{"compound": "ilmenite-type cadmium metastannate", "method": "PBE+D3", "remark": "doubtful: it includes the strain energy of another functional's geometry", "formation energy [eV/atom]": -1.52}
{"compound": "fluorite-type stannic oxide", "method": "DFT (LDA)", "formation energy [eV/atom]": -1.91, "measured": "SnO2 (tetragonal, P42/mnm): formation enthalpy -580.7 kJ/mol (298 K)"}
{"compound": "ScSn2BiO6", "space_group": "Imm2", "method": "SevenNet-0 (machine-learned potential)", "formation energy [eV/atom]": -1.62}
{"compound": "CdHgW2O8", "space_group": "No. 3", "method": "DFT-PBEsol", "formation energy [eV/atom]": -1.73}
{"compound": "TaReB4", "space_group": "No. 187", "method": "DFT (LDA)", "formation energy [eV/atom]": -0.40}
{"compound": "Rh2AgCu3", "space_group": "No. 6", "method": "RPBE", "formation energy [eV/atom]": 0.10}
{"compound": "TiMoN2", "space_group": "No. 164", "method": "DFT-PBE", "formation energy [eV/atom]": -0.99}
{"compound": "Sr2Ca2V3O10", "space_group": "No. 139", "method": "PBE+U", "formation energy [eV/atom]": -2.93}